DFT results

We ran r2SCAN+rVV10 on isolated Rh(ads) at step B (triangular microfacet) of Cu(111) (remark: the adatom is metastable, as it's lower once it enters or rearranges the surface) and found that its step-foot site energy referenced to the terrace is -1.105 eV.